cubic RuGe (space group Pm-3m), -2.4% uniaxial strain along [001] by PET-OMat-S (machine-learned potential) (remark: without LO-TO splitting) -> highest phonon wavenumber at q = 0 (without LO–TO splitting) 167 cm⁻¹